Computed values

Task: estimate the r2SCAN+rVV10 result for Pb2HgS2I2 in C2/m.
Answer: unit cell dimension a 13.93 angstrom, length of lattice vector b 4.398 angstrom and c lattice constant 9.108 angstrom

Task: estimate the DFT-r2SCAN result for Sn_{Sb} in RaCdSbF in P4/nmm (1/8 substitution).
Answer: unit cell dimension a 4.674 angstrom, c lattice constant 10.08 angstrom, average nearest-neighbor distance at the 4-coordinate dopant site 2.916 angstrom and change in cell volume per atom 0.033 %

Task: estimate the DFT-PBEsol result for AgCu3In in P-1.
Answer: unit cell dimension a 4.826 angstrom, length of lattice vector b 4.954 angstrom and c lattice constant 6.697 angstrom

Task: estimate the DFT-r2SCAN result for Sn_{Ga} (site 4 of 7) in ordered Ga0.875Al0.125P0.25Sb0.75 in Cm (1/21 substitution).
Answer: unit cell dimension a 7.372 angstrom, length of lattice vector b 4.256 angstrom, c lattice constant 27.65 angstrom, average nearest-neighbor distance at the 4-coordinate dopant site 2.692 angstrom and change in cell volume per atom 1.109 %

Q: What does DFT-HSE06 give for K_{Cs} in CsCaN3O6 in R3 (1/4 substitution)?
A: The unit cell dimension a is 7.879 angstrom, the c lattice constant is 9.644 angstrom, the average nearest-neighbor distance at the 24-coordinate dopant site is 3.590 angstrom and the change in cell volume per atom is -1.656 %.

Task: estimate the DFT-r2SCAN result for Ag2Cd4Tl2S7Cl in Cm (short dopant–dopant distance).
Answer: unit cell dimension a 25.15 angstrom, length of lattice vector b 8.379 angstrom, c lattice constant 8.474 angstrom and minimum Cl–Cl separation 3.309 angstrom

Q: What does r2SCAN+D3(BJ) give for I_{Se} (site 2 of 4) in 4Hc-tantalum(IV) selenide (1/24 substitution)?
A: The unit cell dimension a is 3.455 angstrom, the c lattice constant is 25.81 angstrom, the average nearest-neighbor distance at the 3-coordinate dopant site is 2.830 angstrom and the change in cell volume per atom is 1.084 %.

Q: What does DFT-r2SCAN give for Ga_{Cd} in Ba2CdSe3 in Pnma (1/8 substitution)?
A: The unit cell dimension a is 9.256 angstrom, the length of lattice vector b is 4.570 angstrom, the c lattice constant is 17.98 angstrom, the average nearest-neighbor distance at the 4-coordinate dopant site is 2.515 angstrom and the change in cell volume per atom is -0.030 %.

Q: What does DFT-HSE06 give for Ge substituting for Ta (site 1 of 2) in BiTaO4 in P-1 (1 in 4)?
A: The unit cell dimension a is 5.455 angstrom, the length of lattice vector b is 7.606 angstrom, the c lattice constant is 7.694 angstrom, the average nearest-neighbor distance at the 6-coordinate dopant site is 1.911 angstrom and the change in cell volume per atom is -4.869 %.

Task: estimate the DFT-r2SCAN result for Ti_{Pt} in moncheite (platinum ditelluride) (25% Ti substitution).
Answer: unit cell dimension a 3.930 angstrom, c lattice constant 6.374 angstrom, average nearest-neighbor distance at the 6-coordinate dopant site 2.791 angstrom and change in cell volume per atom 9.722 %

Q: What does DFT-r2SCAN give for Pt_{Ni} (site 1 of 2) in HfTaNi6 in P-6m2 (1/18 substitution)?
A: The unit cell dimension a is 5.185 angstrom, the c lattice constant is 4.284 angstrom, the average nearest-neighbor distance at the 12-coordinate dopant site is 2.640 angstrom and the change in cell volume per atom is 1.873 %.

Task: estimate the DFT-r2SCAN result for Au_{Zn} in NaZnSeH in R-3m (1/8 substitution).
Answer: unit cell dimension a 3.993 angstrom, c lattice constant 32.04 angstrom and change in cell volume per atom 0.575 %

Q: What does DFT-r2SCAN give for CaIrGa4 in Pmma?
A: The unit cell dimension a is 7.847 angstrom, the length of lattice vector b is 4.026 angstrom, the c lattice constant is 6.933 angstrom, the volumetric mass density is 7.752 g cm⁻³, the mean nearest-neighbour distance is 2.604 angstrom and the smallest interatomic separation is 2.375 angstrom.

Q: What does DFT-r2SCAN give for Pb6SnSSe6 in Cm?
A: The unit cell dimension a is 7.502 angstrom, the length of lattice vector b is 4.332 angstrom and the c lattice constant is 24.89 angstrom.

Task: estimate the DFT-r2SCAN result for C_{N} (site 3 of 4) in ordered Sc0.625Al0.375N in R-3m (4.17% C substitution).
Answer: unit cell dimension a 3.077 angstrom, c lattice constant 60.08 angstrom, average nearest-neighbor distance at the 6-coordinate dopant site 2.242 angstrom and change in cell volume per atom 0.548 %

Task: estimate the r2SCAN+rVV10 result for P_{S} (site 1 of 2) in Ge3S2Se in P21/m (25% P substitution).
Answer: unit cell dimension a 5.665 angstrom, length of lattice vector b 3.614 angstrom, c lattice constant 12.55 angstrom, average nearest-neighbor distance at the 3-coordinate dopant site 2.433 angstrom and change in cell volume per atom -2.196 %